DFT results

(P, Li) co-doped anatase TiO2 (3 P_Ti + 1 Li_Ti in 16 f.u.), most stable configuration found, fully relaxed cell, P1 symmetry by r2SCAN+rVV10 (remark: not checked against measurements) -> P-site ECoN 4, maximum displacement of phosphorus atoms from their ideal sites 1.04 Å, mean distance between lithium and its coordinating neighbours 2.054 Å, shortest Li bond length 1.995 Å, Li-site ECoN 4.5, maximum displacement of lithium atoms from their ideal sites 0.40 Å